Computed values

[ωB97X-D3(BJ)] gaseous Nb(O)Et3⁻, doublet, anion of: triethyloxoniobium: lowest Hirshfeld spin population on one ethyl ligand = 0.05, highest Hirshfeld spin population on one ethyl ligand = 0.07